Calculated properties

- BrI (Cmcm), -2% biaxial strain in the (001) plane: optPBE-vdW (remark: doubtful: it relaxed to a cell whose proportions differ from the given one's by over 8%) CBM effective mass 0.92 m0
- BiSe2 (C2/m, No. 12), biaxial ε∥ = +1.5%, (001) plane: rev-vdW-DF2 (remark: doubtful) CBM effective mass 0.19 m0
- CsCoS2 (R3m, No. 160): rVV10 CBM effective mass 0.59 m0
- Pb4Cd2Se3Te3 (Cm, No. 8): DFT-PBEsol (remark: doubtful: the gap is so narrow that the bands may be inverted) CBM effective mass 0.19 m0